DFT results

When *BNB → *BN + *B over Ir(111) is calculated with harmonic transition-state theory on RPBE//rev-vdW-DF2, the log10 k<sub>fwd</sub> (s⁻¹) at 200 °C is -4.5, the log10 k<sub>fwd</sub> (s⁻¹) at 300 °C is -1.5, the log10 k<sub>fwd</sub> (s⁻¹) at 400 °C is 0.7 and the log10 k<sub>b</sub> (s⁻¹ per site, unit coverages) at 300 °C is 7.6.

We ran harmonic transition-state theory on optB88-vdW//rev-vdW-DF2 on the reaction Ru(dmpd)* → Ru(CH3C(CH2)CHC(CH2)CH2)* + H* on Ru(10-15) (dmpd: 2,4-dimethylpentadienyl) (remark: the same calculation in rev-vdW-DF2 missed its lab check on barriers) and found that its log10 k<sub>fwd</sub> (s⁻¹) at 200 °C is 6.6, its log10 k<sub>fwd</sub> (s⁻¹) at 300 °C is 7.6, its log10 k<sub>fwd</sub> (s⁻¹) at 400 °C is 8.4 and its log10 k<sub>b</sub> (s⁻¹ per site, unit coverages) at 300 °C is 5.5.

When the reaction HCHO* → HCO* + H* on Al/Ir-terminated IrAl(110) is calculated with harmonic transition-state theory on RPBE//rev-vdW-DF2, the log10 k<sub>fwd</sub> (s⁻¹) at 200 °C is 8.6, the log10 k<sub>fwd</sub> (s⁻¹) at 300 °C is 9.4, the log10 k<sub>fwd</sub> (s⁻¹) at 400 °C is 10.0, the log10 k<sub>b</sub> (s⁻¹ per site, unit coverages) at 300 °C is 1.5 and the log₁₀ of the surface reaction probability per collision from the gas phase at 300 °C is -3.8.

When the reaction Al(CH3CH(CH2)CH3)2(acac)* → Al(CH3CH(CH2)CH3)(acac)* + CH3CH(CH2)CH3* on Al-terminated RuAl(100) (acac: acetylacetonate) is calculated with harmonic transition-state theory on r²SCAN+rVV10//rev-vdW-DF2 (remark: the same calculation in rev-vdW-DF2 missed its lab check on barriers), the log10 k<sub>fwd</sub> (s⁻¹) at 200 °C is 3.7, the log10 k<sub>fwd</sub> (s⁻¹) at 300 °C is 5.2, the log10 k<sub>fwd</sub> (s⁻¹) at 400 °C is 6.3, the log10 k<sub>b</sub> (s⁻¹ per site, unit coverages) at 300 °C is 3.8 and the log₁₀ of the surface reaction probability per collision from the gas phase at 300 °C is 0.0.